Calculated properties

Within HISS, an O-O dimer formed by self-trapped holes (peroxide, defect charge +2) in a-InGaZnO4 prepared at a cooling rate of 3 K/ps (in the few-Å vicinity of a VBM O atom, initially threefold coordinated (Ga 1.82 Å, Zn 1.89 Å, Zn 1.90 Å), electron chemical potential at the CBM, w.r.t. the pristine film) (remark: a learned potential made the glass; not checked against measurements, and a related check on crystals missed; one site in one model) is found to have a defect formation energy, q = +2 of 4.23 eV.
one zinc atom on an unsupported, defect-free monolayer of 1H-MoTe2 was studied in HSE06+rVV10 on r²SCAN+rVV10 geometries (remark: the same calculation in r2SCAN+rVV10 missed its lab check), where its binding energy at the most stable site, relative to the free atom (positive = bound) equals 0.25 eV and its energy at the top of the pass-through barrier, relative to the atom far from the sheet equals 1.60 eV.
a short-circuited TiN(111)/HfO2(100)/TiN(111) heterostructure with Ti-terminated TiN and with HfO2 in the tetragonal P42/nmc phase (8 cation planes thick, clamped to the polar phase's lattice, pseudocubic indices, fourfold axis in the plane along the polar phase's long axis, rock-salt TiN strained to fit the film, abrupt single-domain model) was studied in LDA on r²SCAN+rVV10 geometries (remark: not checked against measurements), where its magnitude of the out-of-plane electric field in the film equals 0.0 MV/cm.
Within rev-vdW-DF2 on r²SCAN+rVV10 geometries, one Sr atom on free-standing graphene with a Stone-Wales defect (remark: not checked against measurements) is found to have a barrier to cross the sheet from its landing position of 9.99 eV.
the aqueous cleavage of the Si-F bond of Si(OH)3-F by water (helped by F⁻) (with 3 extra explicit water molecules and 1 M etchant, via an associative route) was studied in ωB97M-V/SMD//B3LYP-D4 (remark: this method missed its lab check; the vibrations don't confirm a saddle), where its electronic energy of TS2 (H transfer) relative to the separated reactants equals -32.8 kJ mol⁻¹.
an interstitial Mo atom located within the sheet of suspended single-layer Janus 2H-MoSSe was studied in rev-vdW-DF2, where its thermodynamically stable charge state with the Fermi level at mid-gap equals 0.00 e.
Within DFT-HSE06, C on Si's site next to Pt on Si's site in diamond cubic Si (Fd-3m) (charge -1, spin 1/2, about Cs symmetry, nucleus: Si with 4 Si at 2.35 to 2.37 Å, 6.02 Å from the atom with the most spin, mean of 2 alike) (remark: the isotropic part lacks core polarization) is found to have an isotropic hyperfine interaction with the ²⁹Si nucleus of -31.0 MHz and an anisotropic ²⁹Si hyperfine constant b (A∥ = a + 2b) of -3.67 MHz.
Cl⁻ formation from gaseous RhFCl by electron-induced ion-pair dissociation, leaving RhF⁺ was studied in ωB97M-V//ωB97X-D3(BJ) (remark: not checked against measurements), where its 0 K thermochemical threshold energy equals 9.00 eV.
Within transition-state theory on PBE0-D3(BJ), the gas-phase reaction Ti(C5Me5)(OMe)3 + NH3 → Ti(NH2)(OMe)3 + C5Me5H (remark: not checked against measurements; the barrier from the reactants' complex may be much higher) is found to have a log10(k′/s⁻¹), with k′ the pseudo-first-order rate constant at 100 Pa co-reactant and 200 °C of -12.4, a log10(k′/s⁻¹), with k′ the pseudo-first-order rate constant at 100 Pa co-reactant and 300 °C of -9.8 and a log10(k′/s⁻¹), with k′ the pseudo-first-order rate constant at 100 Pa co-reactant and 400 °C of -8.0.
CH2F2 on am-HfO2 with a surface OH concentration of 6.7×10¹⁴ cm⁻² (not dissociated, surface concentration 0.84E14 cm-2) was studied in r²SCAN+rVV10 (remark: one small patch, and a learned potential made the glass), where its E_def(surface) equals 0.08 eV, its adsorbate distortion energy equals 0.02 eV, its ΔE_int of the deformed adsorbate and slab equals -0.78 eV, its nonlocal correlation contribution to the adsorption energy (dispersion) equals -0.28 eV, its adsorption ΔZPE equals 0.04 eV and its maximum harmonic frequency of the adsorbate equals 3164 cm⁻¹.
the aqueous [Mn(C5H7O2)(H2O)4]⁺ ion (octahedral, sextet, ligand bound by 2 carbonyl O; ligand, in any protonation state: acetylacetonate) was studied in ωB97M-V/SMD//B3LYP-D4 with 12 explicit outer waters, where its total IAO charge on the outer water molecules equals 0.23 e.
3.0×10²¹ cm⁻³ P-doped SiC (polytype 4H, P63mc, Si-site dopant fraction 6.25%) (periodically repeated neutral dopants, k site coordinated by 4 C, r2SCAN lattice constants of the pristine host, site symmetry 3m, no SOC) was studied in DFT-r2SCAN (remark: not checked against measurements; another form is close in energy, and other methods may prefer it), where its electron Fermi energy (E_F − E_c) from the unperturbed host band structure at the same carrier concentration equals 0.545 eV and its density of states at the Fermi energy for a rigid-band model of the pristine host with equal electron density equals 1.1e+22 per eV per cm³.
Within B2GP-PLYP-D3(BJ)//ωB97X-D3(BJ), the gas-phase dissociation Ir(EtCp)(C2H4) → Ir(EtCp) + C2H4 (remark: not checked against measurements) is found to have a ΔE_diss(0 K) of 3.21 eV.
Si/Ti-terminated Ti5Si3(0001) with one Si atom 2.6 Å below the surface replaced by F (F moves off-site on relaxation) was studied in r²SCAN+rVV10 on rescaled rev-vdW-DF2 geometries (remark: the same calculation in rev-vdW-DF2 missed its lab check on pure metals; the slab may have a lower magnetic state), where its energy to replace one silicon atom with fluorine, referred to gaseous HF less half a molecule of H2 and to solid silicon equals 2.08 eV.
polar orthorhombic (Pca21) ZrO2 with Y on 6.25% of the cation sites, Sc on 6.25% of the cation sites and compensating vacancies on 3.12% of the O sites (stress-free, one quasi-random Zr28Y2Sc2O62 cell) was studied in DFT-HSE06 (remark: not checked against measurements; a more distorted form of the stress-free polar phase is lower), where its bulk modulus K (VRH) equals 201 GPa and its Hill-averaged shear modulus equals 91 GPa.
Within DFT-HSE06, substitutional As on the O site (AsO) in β-gallium oxide (C2/m) (charge +2, spin 1/2, on the O site with 3 Ga at a mean 1.91 Å, about C1 symmetry, nucleus: O with 1 As at 1.83 Å and 2 Ga at 1.93 to 2.13 Å, 1.83 Å from the atom with the most spin) (remark: this charge is never the stable one) is found to have an atomic p spin population ρ_p (PAW sphere) of 0.037 electrons.